Within RPBE ΔSCF on r²SCAN+rVV10 geometries, a surface Ir atom (bonded to 9 Ir, and to N of the adsorbate; 0.1 Å above the adsorbate-free surface's top heavy atom; one of 3 alike) beside the adsorbed product of the step Ti(NMe2)3* → Ti(NMe2)2* + NMe2* (earlier: Ti(NMe2)4 dissociates at its bond to NMe2) on clean Ir(111) surface (coverage 0.98 per nm²) (remark: its lab check passed, but had no case like this; the product may have lower forms) is found to have an EB(Ir 4f7/2) (EF = 0, calibrated to one experimental line) of 60.70 eV and an EB(Ir 4f7/2) − EB(substrate Ir 4f7/2) of -0.11 eV.